## triclinic ordered Hf0.875Ti0.125O2 [P1, no. 1]
r2SCAN results
energy of formation: -3.7 eV/atom